Computed values

Calculations on Ru<sub>2</sub>Pt (R32, rhombohedral) with r²SCAN yield a density of states within about 0.2 eV of the Fermi level of 1.087 states/eV per atom, a Drude plasma energy (mean over directions) of 5.237 eV, a Drude plasma energy (in the basal plane) of 5.011 eV, a Drude plasma energy (along c) of 5.660 eV, a resistivity times mean free path, ρλ (mean over directions) of 7.241 10⁻¹⁶ Ω m² and a resistivity times mean free path, ρλ (in the basal plane) of 8.503 10⁻¹⁶ Ω m². With LDA, we obtain for ScZrV<sub>2</sub>Sb<sub>2</sub> (I4mm, tetragonal) a density of states within about 0.2 eV of the Fermi level of 0.508 states/eV per atom.